1. InY$_3$Te$_2$ (C2/m, monoclinic): r2SCAN+rVV10 bulk modulus K 58 GPa
2. PbNa$_4$Si$_2$Se$_6$ (C2, monoclinic): at 0 K, r2SCAN+rVV10 maximum r$_{ij}$^S 4.25 pm/V, n³r^S in the optimum orientation 60.2 pm/V, maximum clamped EO figure of merit n³r/ε$_r$ (ε$_r$ in the field direction) 4.63 pm/V